trigonal Co3RhBi4 (#164); r2SCAN; B0 87 GPa
hexagonal Pr3Lu3CrSbTe(10-10) slab (#174); r2SCAN; specific surface energy 0.88 J/m^2
Cu2Hg2SnSe5 (C2); r2SCAN; formation energy per atom -0.31 eV atom⁻¹
vacancy-ordered double perovskite Rb2ZrI6; r²SCAN+rVV10; formation energy per atom -1.40 eV atom⁻¹
CaYNiF7 (P21); r²SCAN+U; formation energy per atom -3.75 eV atom⁻¹
LaPt5Al2 (I4/mmm); r2SCAN; formation energy per atom -1.05 eV atom⁻¹
monoclinic Hf2NbO6 (#14); HSE06; max. atomic moment 0.42 μB; magnetic polarization J 0.00 T; energetic preference for ferromagnetism over the lowest-lying alternative ordering -15 meV per magnetic atom
monoclinic LaBiPdS5 (#4); PET-MAD, harmonic, on a structure that the potential relaxed and DFT didn't; lowest Γ-point optical phonon frequency from a machine-learned potential (negative if imaginary) 34 cm-1; ω_max(Γ) (MLIP, no LO-TO splitting) 439 cm-1; lowest cell-doubling zone-boundary phonon frequency (MLIP, imaginary modes shown as negative) 19 cm-1; most negative phonon frequency (MLIP, 0 if no imaginary modes) 0 cm-1; phonon ω_max (MLIP) 439 cm-1; ⟨ωph⟩ (ML potential) 183 cm-1
tetragonal KTa36W4Te10 (#87), ISPIN = 1; r2SCAN; mass density 12.69 g/cm³; cohesive energy per atom 6.87 eV atom⁻¹; density of states at the Fermi level 0.606 per eV per atom
triclinic Mg3NbO5 (#1), ISPIN = 1; r2SCAN; cohesive energy per atom 5.74 eV atom⁻¹
orthorhombic lanthanum tantalum oxynitride(112) slab (#33); r2SCAN; specific surface energy 1.69 J/m^2
tetragonal Mo2MnB2 (#127); r2SCAN; G-modulus 191 GPa; tensile modulus 467 GPa
tetragonal MgZn3Se4 (#121); HSE06; V/N 23.9 A^3/atom
BiSbF (P-1); r²SCAN+rVV10; formation energy per atom -1.14 eV atom⁻¹
TaNb3C4 (R-3m); r2SCAN; V/N 11.2 A^3/atom
rhombohedral arsenic selenide (#166); r²SCAN+rVV10; B0 40 GPa; vs measured: As2Se3 (amorphous): bulk modulus 14.37 GPa (298 K, adiabatic)
cubic MgTi3O6 (#206); r2SCAN; density of states at the Fermi level 0.576 per eV per atom
hexagonal Mg3SbN (#194); r2SCAN; V/N 17.8 A^3/atom
tetragonal Mg5Be7As8 (#111); r²SCAN+rVV10; total magnetic moment per atom 0.00 μB per atom
triclinic ZnNbF6 (#2); r²SCAN+U; formation energy per atom -3.00 eV atom⁻¹
hexagonal Ba2CuO2(BO3) (#176); r2SCAN; total magnetic moment per atom 0.00 μB per atom
nitronium nitrate (nitrogen pentoxide); r²SCAN+rVV10; total magnetic moment per atom 0.00 μB per atom
tetragonal Co3Rh4ZnAl4 (#123); r2SCAN; mass density 8.32 g/cm³; E_compound − E_competing phases 40 meV atom⁻¹; cohesive energy per atom 5.06 eV atom⁻¹; density of states at the Fermi level 0.43 per eV per atom
BaB5O7N (P21); r²SCANh; calculated bandgap 8.38 eV
hexagonal ScAl2B6 (#191); the RPA on formation and cohesion (on r²SCAN's orbitals); cohesive energy E_coh from ACFDT-RPA 5.22 eV atom⁻¹; E_f (RPA) -0.33 eV atom⁻¹
CaNi3Se4 (Pm-3n); r2SCAN; formation energy per atom -0.62 eV atom⁻¹
Ca2Cu3ZnMn2Se8 (Cm); r2SCAN; formation energy per atom -0.93 eV atom⁻¹
trigonal Zr7C2 (#164); r2SCAN; V/N 19.5 A^3/atom
triclinic Ag2S2O5 (#1); r²SCAN+rVV10; mass density 4.79 g/cm³; E_compound − E_competing phases 40 meV atom⁻¹; cohesive energy per atom 3.92 eV atom⁻¹
cubic Fe6GaGe (#225); r2SCAN; max. atomic moment 2.65 μB; magnetic polarization J 1.79 T; magnitude of the spin polarisation of the Fermi-level density of states 8 %; energetic preference for ferromagnetism over the lowest-lying alternative ordering 158 meV per magnetic atom
hexagonal GST; G0W0 from HSE06 with spin-orbit coupling; E_inv (G0W0, negative for inverted bands) -0.64 eV; G₀W₀ margin of the topological class 0.64 eV; lasting inversion energy from one-shot GW 0.00 eV
antiperovskite MgCo3C (Pm-3m); PBEsol; V/N 10.4 A^3/atom